{"formula": "BaB2VO6", "sg": "R-3", "xc": "HSE06", "remark": "doubtful", "computed widest band gap in the vicinity of the Fermi level [eV]": 2.744}
{"formula": "CsC2N5", "sg": "C2/c", "xc": "HSE06", "remark": "doubtful: it relaxed to a cell whose proportions differ from the given one's by over 8%", "computed widest band gap in the vicinity of the Fermi level [eV]": 5.919, "computed energy of the lowest unoccupied state relative to the highest occupied state [eV]": 5.919}
{"formula": "Hf2CSb", "sg": "P63/mmc", "xc": "rev-vdW-DF2", "remark": "doubtful: it includes the strain energy of another functional's geometry", "heat of formation [eV/atom]": -0.81}
{"formula": "TaSiC2(010) slab", "sg": "Cm", "case": "d_slab = 6.5 Å", "xc": "HSEsol", "VBM depth below vacuum [eV]": 4.28}
{"formula": "Mn2NiO8", "case": "Tc substituting for Mn in a sheet, 1 in 6", "xc": "PBEsol", "remark": "doubtful", "VBM depth below vacuum [eV]": 7.59}
{"formula": "ordered Mg0.5Zn0.5Pd", "sg": "P4/mmm", "xc": "PBEsol", "K0 [GPa]": 130}
{"formula": "Ba2Bi2NiTe2O12", "sg": "R-3", "xc": "r2SCAN", "mean atomic volume [A^3/atom]": 13.6}
{"formula": "Ba2Pt3PdGe4", "sg": "P-4m2", "case": "neutral point defect V(Ba), 30-atom supercell, elemental reference states", "xc": "PET-OMat-S (machine-learned potential)", "E_f [eV]": 3.00}
{"formula": "CdSnZn2O4", "sg": "Pm", "case": "point defect In(Cd), substituted fraction x = 1/4", "xc": "HSE06+D3(BJ)", "remark": "doubtful", "computed widest band gap in the vicinity of the Fermi level [eV]": 0.815, "total spin magnetic moment of the cell [Bohr magnetons]": 0.000, "maximum local spin moment [Bohr magnetons]": 0.000}
{"formula": "ZnO", "sg": "R3m", "case": "neutral Zn vacancy (site 3 of 3), 24-atom cell, O-rich", "xc": "BEEF-vdW", "remark": "doubtful: it includes the strain energy of another functional's geometry", "E_f [eV]": 2.32}
{"formula": "Sr3ScCrO6", "sg": "R-3c", "case": "point defect Ba(Sr), Ba doping level: 16.7%", "xc": "PBEsol", "remark": "not the ground state", "computed energy of the lowest unoccupied state relative to the highest occupied state [eV]": 1.138}
{"formula": "Pd3Cu7", "sg": "P-1", "xc": "HISS", "DOS within ~0.4 eV of EF [states/eV per atom]": 0.201}
{"formula": "YLuS3(110) slab", "sg": "Cmcm", "case": "d_slab = 7.1 Å", "xc": "HSE06", "mean NN distance [Å]": 2.554, "film thickness t from the outermost nuclear positions [Å]": 6.224, "minimum atomic pair distance r_min [Å]": 2.533}
{"formula": "NiGeO3(11-20) slab", "sg": "R-3", "case": "d_slab = 9.9 Å", "xc": "r²SCAN+rVV10", "maximum local spin moment [Bohr magnetons]": 1.692}
{"formula": "MgIn2GeO6", "sg": "R3", "xc": "evGW@r²SCAN", "computed widest band gap in the vicinity of the Fermi level [eV]": 4.196, "computed energy of the lowest unoccupied state relative to the highest occupied state [eV]": 4.196}
{"formula": "Ca2Pt4AuSn3", "sg": "P-4m2", "xc": "r²SCAN+rVV10", "DOS within ~0.4 eV of EF [states/eV per atom]": 0.401}